DFT results

We ran HSE06-D3(BJ)//r2SCAN+rVV10 with a ωB97M-V cluster correction on the etch step (*O)4Si + HF(g) + HF(g) → (*O)3SiF + *OH + HF(g) (HF breaking the Si-O back bond, with a second HF as the proton's relay) on bare α-quartz SiO2(0001), closed by siloxane bridges (1.44 nm² slab model) (remark: not checked against measurements) and found that its co-adsorption energy of both molecules before reaction (negative if bound) is -0.63 eV, its reaction energy (from the separated reactants to the separated products) is -1.02 eV and its reaction energy (from the separated reactants to the adsorbed products, before desorption) is -0.70 eV.